* clean Si(001)-(2×1) whose top two atomic layers are Ge, neutral Pb atom on Si's site, in-plane supercell area 2.36 nm²: r2SCAN+rVV10 mean nearest-neighbour Pb–host distance in the third atomic layer, between dimer rows 2.62 Å, average length of the Pb–host bonds in the fourth atomic layer, in the trough between dimer rows 2.60 Å, average Pb–host bond length, fourth atomic layer, beneath a dimer row 2.60 Å, average Pb–host bond length for Pb in the sixth atomic layer 2.58 Å, average length of the Pb–host bonds in the ninth atomic layer 2.57 Å